Computed values

We ran PBE on the neutral indium vacancy (site 3 of 3) in ScIn$_3$Al$_2$N$_6$ in P3m1, trigonal (36-atom cell) and found that its total magnetic moment per cell is 3 μ_B and its largest on-site spin moment is 0.830 μ_B. We ran HSE06 on iodine substituting for sulfur (site 3 of 4) in InGa$_3$S$_4$ in P3m1, trigonal (1 in 16) (remark: doubtful) and found that its total magnetic moment per cell is 0.493 μ_B and its largest on-site spin moment is 0.042 μ_B. When silicon substituting for aluminum in zincblende AlAs in F$\bar{4}$3m, cubic (1 in 16) is calculated with PBE (remark: doubtful: the moment doesn't fit the electron count, so bands are partly filled on this k-mesh), the total magnetic moment per cell is 0.703 μ_B and the largest on-site spin moment is 0.085 μ_B. When the neutral lithium vacancy (9-fold site) in a sheet of Li$_4$OI$_2$ (28-atom cell) is calculated with PBEsol (remark: doubtful: the moment doesn't fit the electron count, so bands are partly filled on this k-mesh), the total magnetic moment per cell is 0.769 μ_B and the largest on-site spin moment is 0.219 μ_B. When the neutral phosphorus vacancy (site 2 of 2) in Ga$_4$P$_3$As in Amm2, orthorhombic (32-atom cell) is calculated with r2SCAN (remark: doubtful: the moment doesn't fit the electron count, so bands are partly filled on this k-mesh), the total magnetic moment per cell is 0.889 μ_B and the largest on-site spin moment is 0.075 μ_B. When tantalum substituting for ruthenium in KLaRu$_2$O$_6$ in Amm2, orthorhombic (1 in 6) is calculated with PBE (remark: doubtful), the total magnetic moment per cell is 0.009 μ_B and the largest on-site spin moment is 0.006 μ_B. We ran PBE+D3(BJ) on chlorine substituting for oxygen (next to 3 W) in WMoO$_4$ in P$\bar{6}$m2, hexagonal (6.25% Cl) and found that its total magnetic moment per cell is 1 μ_B and its largest on-site spin moment is 0.162 μ_B. When a Sb substitutional on Mg (next to 1 S and 3 Se) in Mg3SSeTe in P3m1 (site fraction 1/12) is calculated with PBEsol (remark: doubtful: the moment doesn't fit the electron count, so bands are partly filled on this k-mesh), the total magnetic moment per cell is 0.765 μ_B and the largest on-site spin moment is 0.193 μ_B. When the neutral scandium vacancy (site 2 of 2) in Sc$_2$TaNbO$_8$ in P2, monoclinic (24-atom cell) is calculated with PBE, the total magnetic moment per cell is 3 μ_B and the largest on-site spin moment is 0.811 μ_B. We ran vdW-DF2 on a neutral titanium-on-tellurium antisite in WTiS$_2$Te$_2$ in P$\bar{6}$m2, hexagonal (24-atom cell) (remark: doubtful) and found that its total magnetic moment per cell is 0.304 μ_B. When the neutral magnesium vacancy (site 2 of 2) in Mg$_2$SnSiN$_4$ in I$\bar{4}$, tetragonal (32-atom cell) is calculated with PBE, the total magnetic moment per cell is 2 μ_B and the largest on-site spin moment is 0.312 μ_B. We ran PBEsol on the neutral manganese vacancy in Na$_2$Mn$_2$AsSb in P4mm, tetragonal (24-atom cell) (remark: doubtful: the moment doesn't fit the electron count, so bands are partly filled on this k-mesh) and found that its total magnetic moment per cell is 3.172 μ_B and its largest on-site spin moment is 3.379 μ_B. We ran LDA on a neutral In vacancy (site 1 of 3) in In3GaAl2Sb6 in P3m1 (36-atom cell) (remark: doubtful) and found that its total magnetic moment per cell is 0.000 μ_B and its largest on-site spin moment is 0.000 μ_B. When the neutral nitrogen vacancy (site 2 of 4) in Ge$_3$Sn$_3$N$_8$ in C2, monoclinic (28-atom cell) is calculated with r2SCAN, the total magnetic moment per cell is 1 μ_B and the largest on-site spin moment is 0.106 μ_B. When a neutral Si-on-Mg antisite in Mg4SnSiO8 in F-43m (28-atom cell) is calculated with revTPSS (remark: doubtful: the moment doesn't fit the electron count, so bands are partly filled on this k-mesh), the total magnetic moment per cell is 0.887 μ_B and the largest on-site spin moment is 0.273 μ_B. We ran SCAN on indium substituting for silicon in β-Si$_3$N$_4$ in P6$_3$/m, hexagonal (1 in 12) (remark: doubtful: the moment doesn't fit the electron count, so bands are partly filled on this k-mesh) and found that its total magnetic moment per cell is 0.813 μ_B and its largest on-site spin moment is 0.167 μ_B. When the neutral gallium vacancy in InGaS$_2$ in Pmn2$_1$, orthorhombic (32-atom cell) is calculated with PBEsol (remark: doubtful), the total magnetic moment per cell is 0.096 μ_B and the largest on-site spin moment is 0.016 μ_B. We ran PBE on the neutral aluminum vacancy (site 3 of 3) in GaAl$_3$O$_6$ in R3, rhombohedral (40-atom cell) and found that its total magnetic moment per cell is 3 μ_B and its largest on-site spin moment is 0.455 μ_B. We ran PBEsol on the neutral phosphorus vacancy (site 1 of 3) in In$_2$Al$_3$P$_5$ in Cm, monoclinic (30-atom cell) (remark: doubtful: the moment doesn't fit the electron count, so bands are partly filled on this k-mesh) and found that its total magnetic moment per cell is 0.557 μ_B and its largest on-site spin moment is 0.031 μ_B. We ran r2SCAN on Ga substituting for Si (site 2 of 2) in GeSi5N8 in I-4 (1 in 20) and found that its total magnetic moment per cell is 1 μ_B and its largest on-site spin moment is 0.065 μ_B. When La substituting for Ta in Ta2NiS5 in Cmcm (25% La) is calculated with PBE+D3(BJ) (remark: doubtful), the total magnetic moment per cell is 0.190 μ_B and the largest on-site spin moment is 0.060 μ_B. When indium substituting for germanium (site 6 of 8) in Ge$_2$Si in P3m1, trigonal (12.5% In) is calculated with PBEsol (remark: doubtful), the total magnetic moment per cell is 0.095 μ_B and the largest on-site spin moment is 0.023 μ_B. We ran WC on iron substituting for cobalt in NbCoSn in I$\bar{4}$m2, tetragonal (under -1.5% of biaxial strain in the (001) plane, 1 in 8) (remark: doubtful) and found that its total magnetic moment per cell is 0.997 μ_B. When a neutral sulfur-on-molybdenum antisite (next to 6 S) in Mo$_2$S$_3$Se in P3m1, trigonal (24-atom cell) is calculated with revTPSS (remark: doubtful: the moment doesn't fit the electron count, so bands are partly filled on this k-mesh), the total magnetic moment per cell is 0.919 μ_B and the largest on-site spin moment is 0.163 μ_B. We ran PBEsol on the neutral aluminum vacancy (6-fold site) in TbAl$_4$ in Imma, orthorhombic (30-atom cell) and found that its total magnetic moment per cell is 35.13 μ_B and its largest on-site spin moment is 5.928 μ_B. We ran HSE06 on Pb substituting for Fe in Fe2O3 in R-3c (1 in 16) and found that its total magnetic moment per cell is 26 μ_B and its largest on-site spin moment is 3.853 μ_B. When bromine substituting for sulfur (6-fold site) in a sheet of GeBi$_2$S$_2$Te$_2$ (1 in 8) is calculated with PBEsol (remark: doubtful: the moment doesn't fit the electron count, so bands are partly filled on this k-mesh), the total magnetic moment per cell is 0.585 μ_B and the largest on-site spin moment is 0.017 μ_B. We ran PBE on chromium substituting for germanium in ZnGeO$_3$ ilmenite (12.5% Cr) and found that its total magnetic moment per cell is 2 μ_B and its largest on-site spin moment is 2.005 μ_B. When sulfur substituting for iodine in AgO$_4$I in I$\bar{4}$2m, tetragonal (1 in 4) is calculated with r2SCAN+D3(BJ) (remark: doubtful), the total magnetic moment per cell is 0.999 μ_B and the largest on-site spin moment is 0.147 μ_B. We ran r2SCAN+rVV10 on nitrogen substituting for oxygen (site 1 of 3) in Cd$_2$V$_2$O$_7$ in C2/m, monoclinic (1 in 21) and found that its total magnetic moment per cell is 1 μ_B and its largest on-site spin moment is 0.509 μ_B. We ran LDA on a neutral hydrogen interstitial in HfZrTi$_2$S$_8$ in P3m1, trigonal (36-atom cell) (remark: doubtful: the moment doesn't fit the electron count, so bands are partly filled on this k-mesh) and found that its total magnetic moment per cell is 0.518 μ_B and its largest on-site spin moment is 0.117 μ_B. We ran LDA on oxygen substituting for chlorine in Ca$_3$AsCl$_3$ in Pm$\bar{3}$m, cubic (1 in 12) (remark: doubtful) and found that its total magnetic moment per cell is 0.000 μ_B and its largest on-site spin moment is 0.000 μ_B.